Calculated properties

HSE06 predicts that Va<sub>Ga</sub>-Ti<sub>Ga</sub> in monoclinic Ga<sub>2</sub>O<sub>3</sub> (charge 0, spin 1, on the Ga site with 4 O at a mean 1.84 Å and the Ga site with 4 O at a mean 1.84 Å, about C2h symmetry, nucleus: O with 2 Ga at 1.98 Å, with the most spin, mean of 2 alike) has a p contribution to the site's PAW-sphere spin magnetisation of 0.736 electrons. HSE06 predicts that N on O's site in wurtzite ZnO [P63mc] (charge +2, spin 1/2, about Cs symmetry, nucleus: O with 1 N at 1.36 Å and 1 Zn at 2.00 Å, 1.36 Å from the atom with the most spin) (remark: this charge is never the stable one) has a p contribution to the site's PAW-sphere spin magnetisation of 0.290 electrons. HSE06 predicts that Va<sub>Al</sub>-N<sub>O</sub> in corundum (Al<sub>2</sub>O<sub>3</sub>) (charge -1, spin 1/2, about C1 symmetry, nucleus: O with 4 Al at 1.87 to 1.97 Å, 2.78 Å from the atom with the most spin) has a p contribution to the site's PAW-sphere spin magnetisation of 0.013 electrons. HSE06 gives O<sub>i</sub>-H<sub>i</sub> in m-HfO<sub>2</sub> (charge 0, spin 1/2, about C1 symmetry, nucleus: O with 1 O at 2.02 Å, 3 Hf at 2.18 to 2.19 Å and 1 H at 2.28 Å, with the most spin) (remark: this charge is never the stable one) a p contribution to the site's PAW-sphere spin magnetisation of 0.587 electrons. HSE06 predicts that a vacancy of Si in β-Si3N4 [P63/m] (charge -3, spin 1/2, about Cs symmetry, nucleus: N with 3 Si at 1.73 Å, 2.81 Å from the atom with the most spin) has a p contribution to the site's PAW-sphere spin magnetisation of 0.009 electrons. HSE06 gives Va<sub>Si</sub>-F<sub>O</sub> in quartz (SiO<sub>2</sub>) [No. 154] (charge 0, spin 1/2, about C1 symmetry, nucleus: O with 2 Si at 1.61 to 1.62 Å, 2.52 Å from the atom with the most spin) a p contribution to the site's PAW-sphere spin magnetisation of 0.048 electrons. HSE06 predicts that F<sub>i</sub>-Al<sub>Ga</sub> in ZnGaInO<sub>4</sub> [No. 10] (Ga and Zn ordered in rows, charge 0, spin 1/2, about C1 symmetry, nucleus: O with 1 Ga at 1.83 Å, 1 Al at 2.07 Å and 1 Zn at 2.20 Å, with the most spin) has a p contribution to the site's PAW-sphere spin magnetisation of 0.590 electrons. HSE06 predicts that H<sub>i</sub>-Va<sub>Sr</sub> in tetragonal TiSrO<sub>3</sub> (charge 0, spin 1/2, about C1 symmetry, nucleus: O with 2 Ti at 2.06 to 2.09 Å and 2 Sr at 2.69 to 2.78 Å, with the most spin) (remark: this charge is never the stable one; some of the distortion may be the host's own) has a p contribution to the site's PAW-sphere spin magnetisation of 0.644 electrons. HSE06 predicts that H<sub>i</sub>-H<sub>i</sub> in rutile TiO<sub>2</sub> (charge 0, spin 1, about C1 symmetry, nucleus: O with 3 Ti at 1.89 to 2.04 Å and 1 H at 2.02 Å, 5.73 Å from the atom with the most spin) has a p contribution to the site's PAW-sphere spin magnetisation of -0.008 electrons. HSE06 predicts that a F<sub>N</sub> center in GaN (charge +1, spin 1/2, about Cs symmetry, nucleus: N with 4 Ga at 1.90 to 1.98 Å, 3.29 Å from the atom with the most spin) (remark: this charge is never the stable one) has a p contribution to the site's PAW-sphere spin magnetisation of 0.007 electrons. HSE06 gives S on O's site in bixbyite In2O3 [Ia-3] (charge +1, spin 1/2, about C1 symmetry, nucleus: O with 4 In at 2.23 to 2.34 Å and 1 S at 2.38 Å, 2.38 Å from the atom with the most spin) (remark: this charge is never the stable one) a p contribution to the site's PAW-sphere spin magnetisation of 0.350 electrons. HSE06 gives a vacancy of Ge in alpha-quartz GeO2 [P3121] (charge -1, spin 1/2, about C1 symmetry, nucleus: O with 1 Ge at 1.77 Å, with the most spin) (remark: this charge is never the stable one) a p contribution to the site's PAW-sphere spin magnetisation of 0.749 electrons. HSE06 gives H<sub>i</sub>-O<sub>N</sub> in AlN (charge +1, spin 1/2, about Cs symmetry, nucleus: N with 4 Al at 1.89 to 1.91 Å and 1 H at 2.08 Å, 2.08 Å from the atom with the most spin, mean of 2 alike) (remark: this charge is never the stable one) a p contribution to the site's PAW-sphere spin magnetisation of 0.059 electrons. HSE06 predicts that a C<sub>i</sub> center in monoclinic ZrO<sub>2</sub> (charge -1, spin 1/2, about C1 symmetry, nucleus: O with 3 Zr at 2.06 to 2.10 Å, 3.58 Å from the atom with the most spin) (remark: this charge is never the stable one) has a p contribution to the site's PAW-sphere spin magnetisation of 0.013 electrons. HSE06 gives H<sub>i</sub>-Va<sub>O</sub> in HfSiO<sub>4</sub> [No. 141] (charge 0, spin 1/2, about Cs symmetry, nucleus: O with 1 Si at 1.62 Å and 2 Hf at 2.10 to 2.24 Å, 4.41 Å from the atom with the most spin, mean of 2 alike) (remark: this charge is never the stable one) a p contribution to the site's PAW-sphere spin magnetisation of 0.010 electrons. HSE06 predicts that a Zn<sub>Si</sub> center in sinoite (Si<sub>2</sub>N<sub>2</sub>O) (charge +1, spin 3/2, about C1 symmetry, nucleus: O with 1 Si at 1.58 Å and 1 Zn at 1.81 Å, 2.97 Å from the atom with the most spin) (remark: not fully relaxed) has a p contribution to the site's PAW-sphere spin magnetisation of 0.050 electrons. HSE06 predicts that C on O's site in HfZrO4 [Pc] (polar orthorhombic phase, Hf and Zr in alternate (001) planes, charge -1, spin 1/2, on the O site with 2 Hf and 2 Zr at a mean 2.19 Å, about C1 symmetry, nucleus: O with 2 Hf at 2.13 to 2.23 Å and 2 Zr at 2.17 to 2.28 Å, 2.55 Å from the atom with the most spin) (remark: this charge is never the stable one) has a p contribution to the site's PAW-sphere spin magnetisation of 0.039 electrons.